Within r2SCAN meta-GGA, the strontium magnesium phosphide Sr₂Mg₂P₃ [C2/m] is found to have an elastic constant (C44) of 38.7 GPa, an elastic constant (C55) of 39.4 GPa, an elastic constant (C66) of 36.6 GPa, an elastic constant (C15) of -5.7 GPa, an elastic constant (C25) of 4.0 GPa and an elastic constant (C35) of -6.3 GPa.

Within r2SCAN meta-GGA, the Sc-Hf compound ScHf₃ [P6₃/mmc] is found to have an elastic constant (C11) of 180 GPa, an elastic constant (C12) of 52.5 GPa, an elastic constant (C13) of 54.1 GPa, an elastic constant (C33) of 177 GPa and an elastic constant (C44) of 57.8 GPa.